amorphous In-Ga-Zn oxide (In:Ga:Zn = 10:1:1), metal with a share of the trapped electrons at interstitial H (charge -1; with two electrons trapped on metals) | LAK on r²SCAN geometries (remark: such values missed their lab check, which had only other elements; a learned potential made the glass; most sites may ionize in a larger cell; some sites aren't minima in HSE06; most sites include a lasting rearrangement of the glass; most sites are probably less stable than at charge +1) | mean magnitude of the ¹¹⁵In quadrupolar coupling constant C_Q over 43 sites where that atom is In 246 MHz | ¹¹⁵In nuclear quadrupole coupling constant C_Q (absolute value, minimum over 43 indium sites) 100 MHz | magnitude of the ¹¹⁵In NQCC C_Q, highest of 43 In-occupied sites 530 MHz | site-to-site variation in the absolute ¹¹⁵In quadrupole coupling constant C_Q (1σ, 43 indium sites) 94 MHz | mean magnitude of the ¹¹⁵In quadrupolar coupling constant C_Q over the 9 sites coordinated by 3 O 272 MHz | mean magnitude of the ¹¹⁵In quadrupolar coupling constant C_Q over the 27 sites coordinated by 4 O 248 MHz
amorphous ternary oxide containing indium and gallium in a mole ratio of 1 to 5, metal with a share of the trapped electrons at interstitial H (charge -1; with two electrons trapped on metals) | HSE06 on r²SCAN geometries (remark: such values missed their lab check, which had only other elements; a learned potential made the glass; some sites may ionize in a larger cell; most sites include a lasting rearrangement of the glass; most sites are probably less stable than at charge +1) | mean magnitude of the ¹¹⁵In quadrupolar coupling constant C_Q over 23 sites where that atom is In 348 MHz | ¹¹⁵In nuclear quadrupole coupling constant C_Q (absolute value, minimum over 23 indium sites) 194 MHz | magnitude of the ¹¹⁵In NQCC C_Q, highest of 23 In-occupied sites 506 MHz | site-to-site variation in the absolute ¹¹⁵In quadrupole coupling constant C_Q (1σ, 23 indium sites) 72 MHz | mean magnitude of the ¹¹⁵In quadrupolar coupling constant C_Q over the 3 sites coordinated by 3 O 353 MHz | mean magnitude of the ¹¹⁵In quadrupolar coupling constant C_Q over the 16 sites coordinated by 4 O 363 MHz
a-InGaZnO (In:Ga:Zn = 2:1:3), metal atom (of those within 4 Å) whose 1s level changes most at interstitial H (charge +1) | LAK on r²SCAN geometries (remark: such values missed their lab check, which had only other elements; a learned potential made the glass; some sites include a lasting rearrangement of the glass) | mean magnitude of the ¹¹⁵In quadrupolar coupling constant C_Q over 12 sites where that atom is In 202 MHz | ¹¹⁵In nuclear quadrupole coupling constant C_Q (absolute value, minimum over 12 indium sites) 33 MHz | magnitude of the ¹¹⁵In NQCC C_Q, highest of 12 In-occupied sites 288 MHz | site-to-site variation in the absolute ¹¹⁵In quadrupole coupling constant C_Q (1σ, 12 indium sites) 75 MHz | mean magnitude of the ¹¹⁵In quadrupolar coupling constant C_Q over the 6 sites coordinated by 5 O 215 MHz | mean magnitude of the ¹¹⁵In quadrupolar coupling constant C_Q over the 5 sites coordinated by 6 O 196 MHz
a-InGaZnO (In:Ga:Zn = 3:1:1), nearest metal to an H on metal at an O vacancy holding two H (charge 0) | LAK on r²SCAN geometries (remark: such values missed their lab check, which had only other elements; a learned potential made the glass; some sites aren't minima in HSE06) | mean magnitude of the ¹¹⁵In quadrupolar coupling constant C_Q over 6 sites where that atom is In 247 MHz | ¹¹⁵In nuclear quadrupole coupling constant C_Q (absolute value, minimum over 6 indium sites) 124 MHz | magnitude of the ¹¹⁵In NQCC C_Q, highest of 6 In-occupied sites 363 MHz | site-to-site variation in the absolute ¹¹⁵In quadrupole coupling constant C_Q (1σ, 6 indium sites) 95 MHz
a-InGaZnO (In:Ga:Zn = 2:1:2), metal atom (of those within 4 Å) whose 1s level changes most at interstitial H (charge +1) | HSE06 on r²SCAN geometries (remark: such values missed their lab check, which had only other elements; a learned potential made the glass; some sites include a lasting rearrangement of the glass) | mean magnitude of the ¹¹⁵In quadrupolar coupling constant C_Q over 12 sites where that atom is In 240 MHz | ¹¹⁵In nuclear quadrupole coupling constant C_Q (absolute value, minimum over 12 indium sites) 142 MHz | magnitude of the ¹¹⁵In NQCC C_Q, highest of 12 In-occupied sites 402 MHz | site-to-site variation in the absolute ¹¹⁵In quadrupole coupling constant C_Q (1σ, 12 indium sites) 83 MHz | mean magnitude of the ¹¹⁵In quadrupolar coupling constant C_Q over the 6 sites coordinated by 5 O 280 MHz | mean magnitude of the ¹¹⁵In quadrupolar coupling constant C_Q over the 5 sites coordinated by 6 O 193 MHz
amorphous ternary oxide containing indium and zinc in a mole ratio of 5 to 1, nearest metal to an H on metal at an O vacancy holding one H (charge +1) | HSE06 on r²SCAN geometries (remark: such values missed their lab check, which had only other elements; a learned potential made the glass; some sites include a lasting rearrangement of the glass) | mean magnitude of the ¹¹⁵In quadrupolar coupling constant C_Q over 14 sites where that atom is In 218 MHz | ¹¹⁵In nuclear quadrupole coupling constant C_Q (absolute value, minimum over 14 indium sites) 142 MHz | magnitude of the ¹¹⁵In NQCC C_Q, highest of 14 In-occupied sites 384 MHz | site-to-site variation in the absolute ¹¹⁵In quadrupole coupling constant C_Q (1σ, 14 indium sites) 80 MHz | average of abs(C_Q) for indium-115 over the 7 sites where it is bound to 4 O and 1 H 234 MHz | average of abs(C_Q) for indium-115 over the 6 sites where it is bound to 5 O and 1 H 170 MHz
reduced-density amorphous InGaZnO₄ (ρ = 5.53 g cm⁻³), metal with a share of the trapped electrons at an O vacancy (charge 0) | r²SCAN (remark: such values missed their lab check, which had only other elements; a learned potential made the glass; some sites may ionize in a larger cell; some sites include a lasting rearrangement of the glass) | mean magnitude of the ¹¹⁵In quadrupolar coupling constant C_Q over 26 sites where that atom is In 266 MHz | ¹¹⁵In nuclear quadrupole coupling constant C_Q (absolute value, minimum over 26 indium sites) 91 MHz | magnitude of the ¹¹⁵In NQCC C_Q, highest of 26 In-occupied sites 432 MHz | site-to-site variation in the absolute ¹¹⁵In quadrupole coupling constant C_Q (1σ, 26 indium sites) 85 MHz